compound	case	functional	remark	result
clean Si-Co-Si trilayer-terminated CoSi2(111)	surface Co atom (bonded to 7 Si, and to In of the adsorbate; 0.6 Å below the adsorbate-free surface's top heavy atom; one of 3 alike) beside reacted InMe3 (split into CH3In (on Co and Si), CH3 (on Co and Si) and CH3 (on Si)), coverage = 0.91/nm2	PBEsol ΔSCF on r2SCAN+rVV10 geometries	its lab check passed, but had no case like this; its calibration, in a metal, may not carry over; other products may be lower	binding energy of the Co 2p3/2 photoemission line (zero at the Fermi level, calibrated using one measured line) 778.38 eV
Co(0001) (clean surface)	surface Co atom (bonded to 9 Co, and to Hf of the adsorbate; 0.2 Å below the adsorbate-free surface's top heavy atom) beside intact adsorbed HfI4, coverage = 1.19/nm2	RPBE ΔSCF on r2SCAN+rVV10 geometries	its lab check passed, but had no case like this; its calibration, in a metal, may not carry over; about the mean of a spin-split line	binding energy of the Co 2p3/2 photoemission line (zero at the Fermi level, calibrated using one measured line) 778.36 eV
bare (-111) surface of monoclinic ZrO2	Co atom (in C12H10Co2O6; bonded to 4 C and Co, and to O of the surface) of reacted dicobalt hexacarbonyl tert-butylacetylene (rearranged), coverage = 0.75/nm2	HSE06 ΔSCF on r2SCAN+rVV10 geometries	its lab check passed, but had no case like this; its calibration, in a metal, may not carry over; other products may be lower; less sure for a transition metal in a compound	Co 2p3/2 binding energy (referenced to the vacuum level of the adsorbate-free surface, calibrated to one measured line) 786.64 eV
bare (100) face of TiN	Co atom (in C11H10Co2O5; bonded to 5 C and Co) of the adsorbed product of the step CCTBA → CO* + C11H10Co2O5* (CCTBA dissociates at its Co-C bond), coverage = 0.86/nm2	PBEsol ΔSCF on r2SCAN+rVV10 geometries	its lab check passed, but had no case like this; its calibration, in a metal, may not carry over; the product may have lower forms; a charge-transfer final state, so the main line may lie higher; less sure for a transition metal in a compound	binding energy of the Co 2p3/2 photoemission line (zero at the Fermi level, calibrated using one measured line) 780.10 eV